First-principles data

r2SCAN+U gives triclinic Co$_2$O$_8$P$_2$Sr (space group P-1, no. 2) a total magnetic moment per atom of 0.00 Bohr magnetons per atom.
DFT (r2SCAN) gives BiTaO4 (space group Pnc2) a modulus of the tantalum nuclear quadrupole coupling e²Qq/h of 2295 MHz and a highest pure quadrupole resonance frequency of tantalum of 467 MHz.
GW (G0W0@HSE06) gives tetragonal As$_4$BeGe$_2$Zn (space group I-42m, no. 121) a calculated bandgap energy of 0.75 eV.
DFT (r2SCAN) gives ScZr2Bi (space group Cmcm) a modulus of the bismuth nuclear quadrupole coupling e²Qq/h of 5.92 MHz and a highest pure quadrupole resonance frequency of bismuth of 0.966 MHz.
r2SCAN with spin–orbit coupling predicts that cubic CuGaIrV (space group F-43m, no. 216) has a valence-band spin-splitting energy of 9 meV, a valence-band spin-splitting coefficient α of 0.17 eV Å and a conduction-band spin splitting of 0.00 meV.
DFT (r2SCAN) gives monoclinic AgLa$_2$Sn (space group P2$_1$/m, no. 11) an average Bader charge of La of 1.31 e, an average Bader charge of Ag of -1.11 e and an average Bader charge of Sn of -1.51 e.
DFT (r2SCAN) predicts that hexagonal AgAlLa (space group P-62m, no. 189) has a 5d orbital population per La atom (occupied states) of 2.3, a barycentre of the filled part of the La 5d band referenced to the Fermi energy of -2.05 eV, a 4f orbital population per La atom (occupied states) of 0.2, a barycentre of the filled part of the La 4f band referenced to the Fermi energy of -1.63 eV, a 4d orbital population per Ag atom (occupied states) of 9.7 and a barycentre of the filled part of the Ag 4d band referenced to the Fermi energy of -5.55 eV.
DFT (r2SCAN) gives orthorhombic La$_2$MgMnSe$_5$ (space group Cmc2$_1$, no. 36) an average Bader charge of La of 1.87 e, an average Bader charge of Mg of 1.68 e, an average Bader charge of Mn of 1.08 e and an average Bader charge of Se of -1.30 e.